Crystal	System	Theory	Bader atomic charge of the Ru atom taking part in the reaction, at the transition state [e]	Bader atomic charge of the Si atom taking part in the reaction, at the transition state [e]	Bader atomic charge of the H atom taking part in the reaction, at the transition state [e]
clean Ru(0001)	reaction SiH2(NEt2)2 → SiH(NEt2)2* + H* (SiH2(NEt2)2 = bis(diethylamino)silane) at a full inhibitor layer of aniline (bound by aniline → C6H6N* + ½ H2; 1.9 per nm²), in-plane cell area 1.57 nm²	r2SCAN+rVV10	-0.26	2.27	-0.20